At the DFT-r2SCAN level, a neutral Rh antisite on the Ga site in Y₂RhGa₆ in #147 (supercell size: 27 atoms) shows a mean radial shift ⟨Δr⟩ of the defect's first neighbours (negative if inward) of -0.018 Å and a maximum host-atom displacement of 0.150 Å.
At the DFT-HSE06 level, the (010) face of TaNb₂Mo₃ in #35 (11.4 Å thick film) shows an electron work function of 4.64 eV.
At the DFT-r2SCAN level, the (110) face of MgZn₂Te₃ in #36 (12.8 Å thick film) shows a surface energy of 0.29 J m-2.
According to r2SCAN+SOC, the (001) surface of FrRb2TaTe4 in I-42m (9.2 Å film) (remark: doubtful: it includes the strain energy of another functional's geometry) has a surface energy of 0.14 J m-2.
According to r2SCAN+SOC, Cs₂KI₃ in #164 has an average electron effective mass of 0.36 mₑ.
According to PET-OMat-S (machine-learned potential), TiMoC in R3m (remark: without LO-TO splitting) has a highest-frequency Γ mode without LO–TO splitting of 656 1/cm.
According to DFT-HSE06, a C substitutional on N (next to 6 Nb) in TiNb₂N₃ in #187 (site fraction 1/12) has a substitution energy of 2.09 eV.
According to DFT-r2SCAN, a P substitutional on N (site 2 of 3) in Nb₆CN₅ in #187 (site fraction 1/20) has a unit-cell parameter a of 2.990 Å, a cell length c of 17.34 Å, an average distance from the dopant site to its 6 nearest neighbors of 2.349 Å and a relative change in volume per atom of 2.040 %.
According to vdW-DF-cx, La₂ZnO₄ in #12 has a theoretical max. energy gap near EF of 3.170 eV and a theoretical HOMO-LUMO gap of 3.170 eV.
At the r2SCAN+SOC level, the (010) face of La₃Al₃Si in #44 (11.0 Å thick film) shows a near-Fermi-level density of states (DOS, window half-width ≈ 0.2 eV) of 0.769 states/eV per atom.
At the BEEF-vdW level, the (111) face of Ti₆Al₂C in #225 (9.4 Å thick film) shows a near-Fermi-level density of states (DOS, window half-width ≈ 0.2 eV) of 1.251 states/eV per atom, a spin polarization near the Fermi level of 18.93 % and a max. atomic spin moment ms of 0.478 Bohr magnetons.
According to DFT-r2SCAN, a neutral Y antisite on the Pt site (site 4 of 4) in Y₂Pt₉Ag in #123 (24-atom supercell, elemental reference states) (remark: doubtful: it includes the strain energy of another functional's geometry) has a ΔEf of -1.77 eV.